PET-OMat-S+D3(BJ) (machine-learned potential) predicts that GaAlSb<sub>2</sub> (#156) (+0.5% uniaxial strain along [1-100]) has an energy difference ΔE with respect to the unstrained lattice of 0.178 meV per atom and an axial stress under uniaxial loading (tensile positive) of 0.383 GPa.
DFT (PBEsol) predicts that Zn2PCl (P3m1) has a volume of 22 Å3/atom.
MACE-MPA-0 (machine-learned potential) gives YCuOSe (#160) (remark: without LO-TO splitting) an ω<sub>max</sub>(Γ) of 348 cm⁻¹.
DFT (PBE) gives SnCO<sub>4</sub> (#82) a volume of 13 Å3/atom.
PBE+D3(BJ) gives ZrCl<sub>4</sub> (#13) (-3% uniaxial strain along [010]) an energy difference ΔE with respect to the unstrained lattice of 1.531 meV per atom and an axial stress under uniaxial loading (tensile positive) of -0.521 GPa.
HSEsol predicts that Cs<sub>2</sub>NiF<sub>6</sub> (#225) has a computed VBM–CBM gap of 4.2 eV.
DFT (r2SCAN) predicts that Ga3AsSb2 (I-4m2) has a volume of 27 Å3/atom.
DFT (PBE) gives β-quartz GeO<sub>2</sub> a ΔH<sub>f</sub> of -1.5 eV per atom. Measurements on GeO2 (hexagonal, P3121) find a formation enthalpy of -1.904 eV/atom (298 K).
DFT (PBEsol) gives InGa2AlSb4 (Pmm2) a ΔH<sub>f</sub> of -0.1 eV per atom.
DFT-LDA predicts that In<sub>3</sub>GaSe<sub>2</sub>S<sub>2</sub> (#156) (+1.5% biaxial strain in the (0001) plane) (remark: doubtful: it includes the strain energy of another functional's geometry) has an energy difference ΔE with respect to the unstrained lattice of 9.711 meV per atom.
DFT (PBE) gives Pb<sub>2</sub>ZrTiO<sub>6</sub> (#25) (remark: doubtful) a cell parameter along the c axis of 4.451 Å.
WC predicts that Fe<sub>3</sub>Co<sub>3</sub>S<sub>8</sub> (#166) (remark: doubtful: it includes the strain energy of another functional's geometry) has a ΔH<sub>f</sub> of -0.5 eV per atom.
DFT (PBEsol) gives cubic Ag<sub>2</sub>O (#224) (+0.8% biaxial strain in the (001) plane) a ρ<sub>calc</sub> of 7.396 g/cm³, an average nearest-neighbour interatomic distance of 2.037 Å, a shortest bond length from O to its first coordination sphere of 2.037 Å, a longest O bond length in the first coordination shell of 2.037 Å and a relative change in the (001) interplanar spacing of -1.572 %. In the lab, unstrained Ag2O (Pn-3m) shows a density of 7.14 g/cm³ (298 K).
r2SCAN+rVV10 predicts that GeBiSb3Te7 (P3m1) (+1.5% biaxial strain in the (0001) plane, other dimensions held) has an energy difference ΔE with respect to the unstrained lattice of 4.174 meV per atom and a mean biaxial stress (tension positive) of 1.383 GPa.
DFT (PBE) predicts that PtNi<sub>3</sub> (#10) (at 8 GPa) has a lattice parameter along the a axis of 2.560 Å, a lattice constant b of 4.259 Å, a cell parameter along the c axis of 4.403 Å, a ρ<sub>calc</sub> of 12.85 g/cm³, an average nearest-neighbour interatomic distance of 2.468 Å and a shortest bond length from Ni to its first coordination sphere of 2.457 Å.
EAM (force field) predicts that Ru (-1.5% biaxial strain in the (10-10) plane) has an energy difference ΔE with respect to the unstrained lattice of 15.35 meV per atom and a mean biaxial stress (tension positive) of -12.93 GPa.